formula, case, functional, remark, result
gaseous WH2F3⁺, cation of: trifluorodihydridotungsten, ωB97M-V//ωB97X-D3(BJ), -, spin multiplicity of the ground state 1
"(Lu, Ta):Hf₀.₅Zr₀.₅O₂, antipolar orthorhombic Pbca, Lu/(all cations) = 12.5%, Ta/(all cations) = 12.5%", "zero pressure, one Hf₁₂Zr₁₂Lu₄Ta₄O₆₄ SQS", r2SCAN+rVV10, -, cell volume divided by the number of cation sites 33.27 Å3
O on N's site in a stack of amorphous HfO2 between TiN(001) electrodes, "4.2 Å inside the electrode from interface 1, at a site bonded to 6 Ti, 8.6×10¹³ per cm²", PBEsol, one site in one model, net Bader charge of the O atom -1.40 e
amorphous SiO2 with 1.4 free OH per nm², "etch step (*O)2SiF2 + HF(g) → (*O)SiF3 + *OH (HF breaking the Si-O back bond, with a neighbouring group of the surface as the proton's relay; once the site has reacted with 1 HF), at the Si that starts bonded to F at 1.58, F at 1.58, O at 1.59 and O at 1.60 Å, whose 1.60 Å bond breaks, 1.45 nm² cell", transition-state theory on RPBE//r2SCAN+rVV10, "r2SCAN+rVV10 missed its lab check on barriers; one patch of a glass that a learned potential made; one site of one small amorphous model; other bonds change too; the surface is metastable, as it has a lower form", decadic logarithm of the barrier-crossing frequency per vacant site in s⁻¹ from the gas at 1 Torr and 25 °C -16.9; decadic logarithm of the barrier-crossing frequency per vacant site in s⁻¹ from the gas at 1 Torr and 250 °C -8.3; decadic logarithm of the barrier-crossing frequency per vacant site in s⁻¹ from the gas at 1 Torr and 600 °C -3.6; base-10 logarithm of the first-order rate constant in s⁻¹ for reaction of the adsorbed reactant at 25 °C -9.9